Calculated properties

| formula | symmetry | method | remark | result | experiment |
|---|---|---|---|---|---|
| zircon gadolinium vanadate | - | r2SCANh | - | Gd spin magnetic moment m$_{s}$ 6.90 μ_B | - |
| Ba$_{2}$B$_{10}$O$_{17}$ | P$\bar{1}$ | HSEsol | it relaxed far from the starting structure | calculated electronic band gap 7.54 eV | - |
| thallous sulfide | R3 | BEEF-vdW | - | heat of formation -0.40 eV/atom | Tl2S (R-3): formation enthalpy = -97.1 kJ/mol (298 K) |
| AlSc$_{2}$ | P6$_{3}$/mmc | rVV10 | - | heat of formation -0.34 eV/atom | - |
| hcp ruthenium metal | P6$_{3}$/mmc | DFT (r2SCAN) | - | elastic stiffness c33 694 GPa; elastic stiffness c44 198 GPa; elastic stiffness c66 205 GPa | C33 = 640.5 GPa (hexagonal, single crystal, 293 K, ultrasonic), C44 = 185.3 GPa (hcp, single crystal, 173 K), C66 = 191.3 GPa (hcp, single crystal, 173 K) |
| eulytite (bismuth orthosilicate) | - | DFT-LDA | - | elastic stiffness c33 160 GPa; elastic stiffness c44 53.4 GPa; elastic stiffness c66 53.4 GPa | - |
| β-gallium(II) sulfide | P6$_{3}$/mmc | HSEsol | - | T$_{Debye}$ 239 K | Debye temperature = 215 K (hexagonal) |
| rock-salt sodium bromide | - | AM05 | - | TO phonon frequency at Γ 122 cm-1 | zone-centre TO phonon = 16.8 meV (300 K) |